First-principles data

compound & symmetry & system & functional & remark & result \\
\hline
SiHCl2 adsorbed on Si-terminated tetragonal MoSi2(112) precovered with 4.0 N(CH3)2 per nm² & - & 1.24 nm² cell & r²SCAN+rVV10//rev-vdW-DF2 & the same calculation in rev-vdW-DF2 missed its lab check on clean surfaces & ΔE$_f$ (vs. HCl(g), SiH$_4$(g), H$_2$(g)) -2.00 eV \\
hexagonal La$_2$O$_3$ & #164 & Y$_{\mathrm{La}}$ center, μ$_{tot}$(q = 0) = 0 μB, μ$_{tot}$(q = -1) = 1 μB & HSE06 hybrid DFT & such values missed their lab check & energy released on relaxing charge state 0 from the equilibrium geometry of charge state -1 to its own 1.05 eV; Huang–Rhys factor S for relaxation in charge state 0 from the geometry of charge state -1 37; effective vibrational energy ħΩ of the charge 0 state along the 0/-1 configuration coordinate 23 meV; effective vibrational energy ħΩ of the charge -1 state along the 0/-1 configuration coordinate 21 meV \\
diamond cubic Si & - & Fe$_{\mathrm{Si}}$ center, μ$_{tot}$(q = 0) = 4 μB, μ$_{tot}$(q = -1) = 5 μB & r2SCAN meta-GGA & the spin is unsure; such energies were too low in their lab check & vertical photoluminescence energy for electron capture at charge 0 0.35 eV; vertical defect-to-conduction-band transition energy, initial charge -1 0.47 eV; vertical emission energy for recombination of a valence band hole with the defect in charge state -1 0.30 eV; Franck-Condon photoionization energy for hole release from charge 0 0.42 eV \\
Ru & P63/mmc & free-standing 1.22 nm diameter [0001] nanowire, 37 atoms per repeat & RPBE on rescaled r²SCAN geometries & this method missed its lab check on elements' work functions & electron work function 4.40 eV \\